First-principles data

| Crystal | Case | Method | Remark | Result |
|---|---|---|---|---|
| HCOOH* → COOH* + H* on Ir(111) at an hfac precoverage of 1.9 nm⁻² | 1.61 nm² cell, hfac: hexafluoroacetylacetonate | harmonic transition-state theory on RPBE//rev-vdW-DF2 | the reactant is unbound in this method, so this means little | log₁₀ of the forward rate constant kf (s⁻¹) at 200 °C 3.1; log₁₀ of the forward rate constant kf (s⁻¹) at 300 °C 4.7; log₁₀ of the forward rate constant kf (s⁻¹) at 400 °C 5.8 |
| Si27C18O45H54 model of porous organosilicate glass (SiCOH) with two methyls for every three silicon atoms | reaction Si-O + H2S → Si-SH + H-O of one molecule with one Si-O bond, mean over 3 typical bonds | rev-vdW-DF2 on r2SCAN+rVV10 geometries | the same calculation in r2SCAN+rVV10 missed its lab check on reaction energies; the glass is a bond-switching model | ΔEr with respect to the isolated gas molecule and the empty glass host (exothermic if < 0) 0.80 eV |